DFT results

Compound; Space group; Case; Method; Result; experiment
LuSc3GaN5; R3m; -; HSE06 hybrid DFT; computed band-gap energy 1.3 eV; -
Ag4Rh; I4/m, no. 87; uniaxial strain ∥ [001]: +2.4%, transverse dimensions constant; DFT (PBEsol); computed band-gap energy 0.0 eV; -
La6Sb2Bi3As; C2, no. 5; -; DFT (PBEsol); formation energy per atom -1.2 eV atom⁻¹; -
ordered In0.25Al0.75P; Cm, no. 8; -; DFT (PBEsol); formation energy per atom -0.5 eV atom⁻¹; -
B-tantalum(V) oxide; C2/c, no. 15; -; SOGGA; "ε_∞ (isotropic average) 5.712; polarization-averaged long-wavelength refractive index 2.390"; Ta2O5 (phase not stated): electronic permittivity = 4.84 (from refractive index squared), refractive index = 2.28 (at 400 nm)
SrMgBiH; P4/nmm; -; HSE06 hybrid DFT; Debye temperature from elastic constants 238.6 K; -
CuMgKS2; P2/c, no. 13; sheared by +1.5% between the [001] and [010] axes; MS-B86bl; computed band-gap energy 2.7 eV; -
Ga2PdY; R-3m, no. 166; -; MACE-MPA-0 (machine-learned potential); wavenumber of the lowest-lying optical phonon at the Brillouin zone centre (negative if imaginary) 87.30 cm^-1; -
TaRu5; Cmmm; -; PET-OMat-S (machine-learned potential); bulk modulus 265 GPa; -
Ca2AgAu; Amm2; -; rev-vdW-DF2; formation energy per atom -0.6 eV atom⁻¹; -
MoTa4; R-3m, no. 166; uniaxial strain ∥ [11-20]: +2.25%, transverse dimensions constant; DFT (PBEsol); "D(E) averaged from about 0.2 eV below to about 0.2 eV above E_F 1.084 states/eV per atom; E_strain 8.055 meV atom⁻¹; uniaxial stress (+ tensile, − compressive) 6.512 GPa"; -
MnIrCoGe; F-43m; at 3 GPa; PBEsol+SOC; magnetization M 1.2 μB per atom; -